Calculated properties

According to vdW-DF-cx, a thin film exposing the (110) face of GaZnScCa (t ≈ 7 Å, outermost Ca atoms replaced with La) has a work function of 3.4 eV.

According to HISS, a sheet of MoReSe4 [Pmmn] (1 layer) has a work function of 4.7 eV.